Computed values

Li2HfO3 (C2/m), (100) surface, 4.7 Å film by rVV10 -> IP 5.95 eV
Al$_3$GaN$_4$ (Pm-3m, #221), $\mathrm{Ga_{Al}}$[0], 32-atom cell, from the pure elements by PBE (remark: doubtful: it includes the strain energy of another functional's geometry) -> defect formation enthalpy ΔH$_f$ 2.64 eV
Ti4Pt4SiGe3 (P-43m) by PBEsol -> birefringence Δn (n$_e$ − n$_o$) 0.000
Na$_4$PdAu$_3$Pb$_4$ (C222, #21) by PET-OMat-S (machine-learned potential) -> volume 24.8 Å^3/atom
K2PtC2 (P-3m1), (11-20) surface, 5.1 Å film by r²SCAN -> IP 1.22 eV
SnMoS4 (Cm), sheet, 2 layers by PBE+D3(BJ) -> ⟨d$_{NN}$⟩ 2.442 Å, height difference Δz between the highest and lowest atoms 8.882 Å, average spacing between adjacent layers 5.720 Å
MgGeAs2 (Pna21), (010) surface, 12.6 Å film by PBEsol+D3 -> IP 5.21 eV
WMo$_2$TaN$_4$ (P-6m2, #187) by optB88-vdW -> electronic density of states near the Fermi level (within about 0.4 eV) 0.341 states/eV per atom
CaMg$_3$O$_8$ (R-3, #148), $\mathrm{V_{Mg}}$[0], 24-atom cell, from the pure elements by LDA -> defect formation enthalpy ΔH$_f$ 7.97 eV
Zn$_2$GeSnN$_4$ (Pc, #7) by PBE -> Γ-point frequency of the computational cell's topmost phonon branch 686.3 1/cm, directionally averaged hole effective mass (harmonic mean) 0.274 m₀
antiperovskite Y$_3$TlC, $\mathrm{V_{C}}$[0], 40-atom cell, from the pure elements by SevenNet-0+D3(BJ) (machine-learned potential) -> defect formation enthalpy ΔH$_f$ 1.92 eV
SrCd$_2$As$_2$ (P-3m1, #164), (0001) slab, 7.3 Å film by PBE -> IP 4.20 eV
NbSiC$_2$ (R3m, #160) by PBE -> volume 12.4 Å^3/atom
Si$_3$GeSn$_2$ (Imm2, #44) by MACE-MPA-0 (machine-learned potential) -> minimum optical phonon frequency ω$_{min}$ at the Γ point (imaginary modes negative) 67.16 1/cm
CoCuO$_4$ (Cmmm, #65), (1 0 0) slab, 12.1 Å film by PBEsol -> net magnetic moment μ 0.24 μ_B/atom
Pb$_2$SnSe$_2$Te (Imm2, #44) by PET-OMat-S (machine-learned potential) -> formation enthalpy -0.46 eV atom⁻¹